- uncovered (111) face of CoSi2 with a terminal silicon–cobalt–silicon trilayer, Ti atom (in Br3Ti; bonded to 3 Br, and to 4 Si and 3 Co of the surface) of reacted TiBr4 (split into Br3Ti (on Co and Si) and Br (on Co and Si)), at a coverage of 0.91/nm²: r²SCAN+rVV10 (remark: other products may be lower) smallest bonded Ti–Br distance 2.40 Å, longest Ti–Br bond length 2.67 Å, minimum Ti–Si bond distance to the substrate 2.56 Å, longest adsorbate–surface Ti–Si bond 2.83 Å, minimum Ti–Co bond distance to the substrate 2.72 Å, longest adsorbate–surface Ti–Co bond 3.05 Å
- Be/Si co-doped zinc-blende GaN (12.5% Be and 12.5% Si, as fractions of cation sites), zero external stress, random alloy modelled by one Ga36Be6Si6N48 SQS: r²SCAN+rVV10 Ga effective coordination number 3.9, mean Ga bond length 1.934 Å, Si effective coordination number 3.9, mean Si bond length 1.768 Å, Be effective coordination number 3.9, mean Be bond length 1.800 Å
- zinc-blende GaP, Ga-site Si next to P-site N, minimum-energy configuration at every charge state: r²SCAN (remark: not checked against measurements) relaxation volume in charge state -1 with the Fermi level at the valence band maximum -18.9 Å^3, relaxation volume for q = -1, E_F at the CBM -15.8 Å^3, minimum dE_f/dε over defect orientations for biaxial tensile strain in the (001) plane, q = -1, E_F at the VBM 87 meV/%, largest (most positive) strain derivative of the formation energy among defect orientations, (001) biaxial tension, charge state -1, Fermi level at the valence band maximum 183 meV/%, strain sensitivity of the defect formation energy under [110] uniaxial tensile stress, signed minimum over orientations (q = -1, Fermi level at VBM) -36 meV/%, formation energy change per unit tensile strain under [110] uniaxial stress, highest value over orientations, q = -1, E_F at the valence band maximum 121 meV/%
- hydroxylated α-Al2O3(0001), with 15.3 bridging OH per nm², band of the antisymmetric Al-C stretch of CH3 bonded to Al (mixed with the rock of CH3 bonded to Al; the higher in wavenumber of 2 such; 2 modes per cell) at the reacting site after the step O-SiMe3* + Al2Me6 → O-Al2Me5* + SiMe4 (earlier: SiMe3(NMe2) binds at O-H and loses NMe2 as HNMe2), 1.4 nm² cell: r²SCAN+rVV10 (remark: not checked against measurements; the product may have lower forms) infrared intensity per cell for polarization perpendicular to the surface 2.5 km/mol
- low-density a-InGaZnO4 (5.24 g/cm³) with interstitial H, structure 8, 168 atoms per cell: HSE (remark: a learned potential made the glass; the activation energy is too high, to judge by measurements) minimax barrier for long-range diffusion starting at the lowest-energy site, charge state +1 1.38 eV
- (101) surface of α-cristobalite SiO2 with 4.9 Q³ silanols per nm², reaction O-H* + BCl3 + NMe3 → O-BCl2* + NMe3·HCl (first ligand exchange), in-plane supercell area of 1.63 nm²: HSE06-D3(BJ)//r²SCAN+rVV10 with a ωB97M-V cluster correction (remark: not checked against measurements) joint adsorption energy of both molecules before reaction, negative if bound -2.24 eV
- amorphous oxide of In and Zn in the atomic ratio 1:5, O atom (bonded to 4 Zn; 3.86 Å from the defect) at an O vacancy (charge +2; the missing O was bonded to 4 Zn; nearest metals Zn at 1.9 Å, Zn at 2.2 Å, Zn at 2.5 Å, Zn at 2.5 Å and Zn at 3.3 Å): r²SCAN (remark: such values missed their lab check; a learned potential made the glass) ¹⁷O quadrupolar coupling constant C_Q 4.07 MHz, η (EFG) 0.11
- 3C-SiC(001)-2×1:H, reaction SiCl2(g) + H* → SiHCl2* (insertion in a surface bond) at a surface Si atom, A = 1.52 nm² per surface cell: transition-state theory on HSE06-D3(BJ)//r²SCAN+rVV10 (remark: not checked against measurements) log10 of the number of barrier crossings per second per free site from the gas at 1 Torr, 1100 °C 1.6, log10 of the number of barrier crossings per second per free site from the gas at 1 Torr, 1350 °C 1.7, log10 of the number of barrier crossings per second per free site from the gas at 1 Torr, 1600 °C 1.7, log10 of the rate constant in s⁻¹ from the adsorbed state at 1100 °C 9.9, log10 of the rate constant in s⁻¹ from the adsorbed state at 1350 °C 10.2, log10 of the rate constant in s⁻¹ from the adsorbed state at 1600 °C 10.4
- amorphous In-Zn oxide (In:Zn = 2:1), O atom (bonded to 2 In and 2 Zn; 3.03 Å from the defect) at an O vacancy (charge +2; the missing O was bonded to 3 In; nearest metals In at 2.1 Å, In at 2.5 Å, In at 2.8 Å, Zn at 3.0 Å and Zn at 3.3 Å): r²SCAN (remark: not checked against measurements; a learned potential made the glass; includes a lasting rearrangement of the glass; without the cell's charged background, about 0.2 eV higher per unit of positive charge; with the core hole its sign may differ) initial-state ΔBE(O 1s) vs. the O mean in the defect-free film 0.23 eV, initial-state ΔBE(O 1s) vs. the same atom without the defect 0.09 eV
- bare GaN(10-10), N atom (bonded to 2 C and Ti; one of 2 alike) of intact adsorbed Ti(NMe2)4, coverage 1.01 per nm²: HSE06 ΔSCF on r²SCAN+rVV10 geometries (remark: its lab check passed, but had no case like this; partly dissociated, with a bond stretched by over 18%) N 1s BE (vs. E_vac of the adsorbate-free surface, one-point calibration to experiment) 403.20 eV, N 1s binding energy shift relative to the substrate peak 1.41 eV
- HfZrO4 (#2), Hf-site Mn, chemically ordered alloy: DD-RSH-CAM (remark: a further charge may be stable; this method missed its lab check) lowest stable net charge -2 e
- beta-Ga2O3 (C2/m), Ca on Ga's site next to Sn on Ga's site, charge +1, spin 1/2, on the Ga site with 6 O at a mean 2.00 Å and the Ga site with 6 O at a mean 2.00 Å, about C1 symmetry, nucleus: O with 2 Ga at 1.90 to 2.06 Å and 1 Ca at 2.30 Å, with the most spin: PBEsol on HSE06 geometries a_iso(¹⁷O) -24.5 MHz, anisotropic ¹⁷O hyperfine coupling constant b (A∥ = a + 2b) -74.7 MHz, C_Q(¹⁷O) -6.85 MHz, Voronoi spin population of the atom 0.511 electrons
- zinc-blende SiGe (F-43m), Ag on Si's site, an ordered alloy, charge 0, spin 1/2, about Cs symmetry, nucleus: Si with 4 Ge at 2.40 to 2.42 Å, 2.4 Å from the atom with the most spin, mean of 2 alike: HSE (remark: not the lowest state that a search found; not HSE06's ground state; may be spin-contaminated; sensitive to the k-mesh; rough, as it's sensitive to the k-mesh; the isotropic part lacks core polarization) ²⁹Si isotropic hyperfine coupling constant 15.5 MHz, anisotropic HF interaction constant b for ²⁹Si (defined by A∥ = a + 2b) 2.36 MHz
- monoclinic HfO2 (#14), Hf-site Sn next to O-site S, charge +1, spin 1/2, on the O site with 3 Hf at a mean 2.08 Å, about C1 symmetry, nucleus: O with 4 Hf at 2.15 to 2.24 Å, 2.84 Å from the atom with the most spin: DD-PBE0 on HSE06 geometries (remark: this charge is never the stable one) a_iso(¹⁷O) -11.1 MHz, anisotropic ¹⁷O hyperfine coupling constant b (A∥ = a + 2b) -6.34 MHz, C_Q(¹⁷O) -0.64 MHz, Voronoi spin population of the atom 0.040 electrons
- Ta(NtBu)(NEt2)3 adsorbed on bare rutile TiO2(110), molecular adsorption, coverage 0.65 nm⁻²: r²SCAN+rVV10 (remark: at best metastable, as a reacted form is lower in r2SCAN+rVV10) Bader charge on the adsorbate (net, positive for electron loss) 0.16 e, adsorbate-induced shift of the vacuum level -0.76 eV
- antipolar Pbca phase of HfO2 with Mg and W substituted on 3.12% and 3.12% of the cation sites, respectively, zero external stress, random alloy modelled by one Hf30MgWO64 SQS: r²SCAN (remark: not checked against measurements) pseudocubic lattice parameter, shortest axis 4.999 Å, b_pc (a_pc ≤ b_pc ≤ c_pc) 5.058 Å, largest pseudocubic lattice parameter 5.219 Å
- the reaction CHCHCCCHCHCC* → CCHCCCHCHCC* + H* on Rh(100): rev-vdW-DF2 (remark: not checked against measurements) ΔE_rxn (species adsorbed separately) 0.10 eV
- Si(111):F (1 F per top Si), etch step Cl2(g) → Cl (on a further Si) + Cl (on a further Si), with the surface's Si-Si and Si-Si parted, and Si-F formed (the first reaction of Cl2 near the Si-Si back bond of (*Si)SiF3; once the site has reacted with 2 F2), simulation cell of 1.15 nm²: r²SCAN+rVV10 (remark: a ligand bridges two atoms, which the equation doesn't show; an adsorbed atom starts beneath the surface) change in zero-point energy from the separated reactants to the product 0.04 eV
- layer of atomically adsorbed H on the Si-terminated Mo3Si(110) face, H at a coverage of 10.3 × 10¹⁸ atoms m⁻²: r²SCAN+rVV10 on rescaled rev-vdW-DF2 geometries (remark: the same calculation in rev-vdW-DF2 missed its lab check on pure metals) average adsorption energy per H atom with respect to ½ H2(g), negative for exothermic adsorption -0.18 eV
- aqueous-phase scission of the aluminum–arsenic bond in AlCl2(H2O)-AsH2 (a molecular model for AlAs) by the OH⁻ ion, explicit solvation +3 H2O, 1 M etchant, an alternative to the best path found, hydrolysis mechanism: LC-ωPBE-D3(BJ)/SMD//B3LYP-D4 (remark: this method missed its lab check; the metal has fewer neighbors than in many solids, so may react far more easily than its film; the metal may hold too few waters; ωB97M-V's barriers on metals are below measured ones) activation free energy at 25 °C (largest rise from the reactants or any earlier minimum) 56.2 kJ mol⁻¹
- the gas-phase reaction ZnMe(OEt) → ZnHMe + MeCHO: transition-state theory on ωB97M(2)//PBE0-D3(BJ) (remark: not checked against measurements) log10 of the high-pressure-limit rate constant in s⁻¹ at 300 °C -0.1, log10 of the high-pressure-limit rate constant in s⁻¹ at 400 °C 2.0
- wurtzite AlN, Al-site Ru, charge +2, spin 1/2, about Cs symmetry, nucleus: Al with 4 N at 1.86 to 1.96 Å, 3.18 Å from the atom with the most spin, mean of 2 alike: HSE (remark: the isotropic part lacks core polarization) isotropic ²⁷Al HFCC 14.5 MHz, ²⁷Al anisotropic hyperfine constant b (A∥ = a + 2b) 2.24 MHz
- tetragonal GeO2, Ge-site Ni, charge -1, spin 1/2, about D2h symmetry, nucleus: Ge with 6 O at 1.87 to 1.94 Å, 3.4 Å from the atom with the most spin, mean of 4 alike: r²SCAN on HSE06 geometries e²qQ/h of ⁷³Ge 13.6 MHz, Voronoi spin population of the atom 0.001 electrons
- amorphous oxide of In and Zn in the atomic ratio 1:2, H atom (neighbours In at 1.84 Å (which has 5 O), In at 2.00 Å (4 O); nearest O at 2.65 and 2.71 Å) at an O vacancy holding two H (charge 0; as two H on metals; the missing O was bonded to 2 In and 2 Zn; nearest metals Zn at 1.9 Å, In at 2.4 Å, Zn at 2.6 Å, In at 2.8 Å and Zn at 3.0 Å): LAK on r²SCAN geometries (remark: such values missed their lab check, which had only other elements; a learned potential made the glass) NQCC C_Q for ²H 0.066 MHz, η (EFG) 0.12
- amorphous In2O3, In atom (bonded to 5 O at 2.07 to 2.20 Å) (the lower in coupling of 2 such), undefected host, quenched structure no. 6: LAK on r²SCAN geometries (remark: such values missed their lab check, which had only other elements; a learned potential made the glass) ¹¹⁵In nuclear quadrupole coupling constant (C_Q) -220 MHz
- non-crystalline In–Ga–Zn oxide with [In]:[Ga]:[Zn] = 3:1:2, nearest metal to an H on metal at an O vacancy holding one H (charge -1; with two electrons trapped on metals): HSE06 on r²SCAN geometries (remark: such values missed their lab check; a learned potential made the glass; most sites may ionize in a larger cell; most sites are probably less stable than at charge +1) absolute ⁷¹Ga C_Q (highest of 4 sites where that metal is Ga) 27.8 MHz, standard deviation (1σ) of the magnitude of the ⁷¹Ga quadrupolar coupling constant C_Q over 4 sites where that atom is Ga 2.8 MHz
- amorphous oxide of In and Zn in the atomic ratio 5:1, O atom (bonded to 2 In and 2 Zn; 3.72 Å from the defect) at interstitial H (charge -1; as a hydroxyl; nearest metals In at 2.4 Å, In at 2.7 Å, In at 2.8 Å, In at 2.8 Å and Zn at 3.2 Å): r²SCAN (remark: such values missed their lab check; a learned potential made the glass; it may ionize in a larger cell; metals trap two of the electrons, and in HSE06 such forms are almost never as stable as charge +1; includes a lasting rearrangement of the glass) ¹⁷O quadrupolar coupling constant C_Q 2.26 MHz, η (EFG) 0.21
- B penetration into TiSi(210) (Si/Ti termination), axes b < c < a, 1.0 B atoms/nm², from its most stable site on the surface to that up to 2.15 Å deep: BEEF-vdW on rescaled rev-vdW-DF2 geometries (remark: not checked against measurements; the saddle leads to a state with a displaced host atom; not the effective barrier, as the route passes a lower minimum that would trap the atom) energy of the saddle point relative to the starting site, without zero-point energy 0.51 eV
- the reaction Mo(CH2CHCHCH2)3* → Mo(CH2CHCHCH2)2* + CH2CHCHCH2* on Mo(110): harmonic transition-state theory on r²SCAN+rVV10//rev-vdW-DF2 (remark: the same calculation in rev-vdW-DF2 missed its lab check on barriers; the barrier may be far too high, as the path may not begin at the reactant's lowest pose; no saddle, as the path falls straight to the products) log10 of the forward rate constant in s⁻¹ at 200 °C -2.7, log10 of the forward rate constant in s⁻¹ at 300 °C 0.0, log10 of the forward rate constant in s⁻¹ at 400 °C 1.9
- the reaction 2 Al(C2H5)3(g) + 1/3 Ru3(CO)12(g) → RuAl2(s) + 6 C2H4(g) + 4 CO(g) + 3 H2(g): rev-vdW-DF2 (remark: this method missed its lab check, putting depositions too far uphill) ΔE_el for the reaction 6.46 eV, Δ_rG at 200 °C, p_i = 1 bar for every gas -1.35 eV, Δ_rG at 300 °C, p_i = 1 bar for every gas -2.75 eV, Δ_rG at 400 °C, p_i = 1 bar for every gas -4.14 eV
- beta-Si3N4 (0001) surface, 6.0 NH2/nm² + 6.0 NH/nm², reaction N-SiH(NMe2)2* + NH2 → N-SiH(NH2)(NMe2)* + NMe2 (ligand's substitution by a radical; following N-H* + SiH(NMe2)3 → N-SiH(NMe2)2* + HNMe2; the grafted Si is bonded to one NH of the surface), A = 1.50 nm² per surface cell: transition-state theory on RPBE//r²SCAN+rVV10 (remark: not checked against measurements; a barrierless path may exist) log10 of the number of barrier crossings per second per free site from the gas at 1 Torr, 100 °C -4.2, log10 of the number of barrier crossings per second per free site from the gas at 1 Torr, 200 °C -2.9, log10 of the number of barrier crossings per second per free site from the gas at 1 Torr, 300 °C -2.1, log10 of the number of barrier crossings per second per free site from the gas at 1 Torr, 400 °C -1.4
- reaction Ir(EtCp)(cod)* → Ir(EtCp)* + cod* on Ir(211) precovered with 7.7 O per nm², 1.82 nm² cell, cod: 1,5-cyclooctadiene: harmonic transition-state theory on r²SCAN+rVV10//rev-vdW-DF2 (remark: the same calculation in rev-vdW-DF2 missed its lab check on clean surfaces' barriers; may be too fast, as any rise to the separated fragments isn't counted) log10 of the forward rate constant in s⁻¹ at 200 °C 0.5, log10 of the forward rate constant in s⁻¹ at 300 °C 2.9, log10 of the forward rate constant in s⁻¹ at 400 °C 4.6